DFT results

Compound & Symmetry & Case & Theory & Result \\
\hline
strontium titanium trioxide & Pm & substitutional Y on the Sr site (Y$_{\mathrm{Sr}}$), 1 of 6 replaced & DFT (PBE) & lattice constant a 3.947 Å; lattice constant b 3.895 Å; lattice constant c 3.978 Å; mean distance from the doped site to its 12 nearest neighbours 2.705 Å; change in volume per atom -0.708 % \\
(11-20) NiAs-type platinum monobismuthide surface & P6$_{3}$/mmc & 6.5 Å thick layer & DFT (PBE) & work function 4.35 eV \\